First-principles data

1. Ge–Si bond cleavage in Ge(SiH3)(OH)2-SiH3 (a cluster model of SiGe) by H3PO4 in aqueous solution, explicit solvation by 3 further H2O, 1 mol dm⁻³ etchant, direct mechanism involving no adduct, as an alternative to the lowest route found: r2SCAN-D4/SMD//B3LYP-D4 (remark: this method missed its lab check; ωB97M-V's barriers for Ge and SiGe are far above those from measured etch rates) Gibbs energy barrier at 25 °C (largest rise from the reactants or any minimum reached first) 147.4 kJ/mol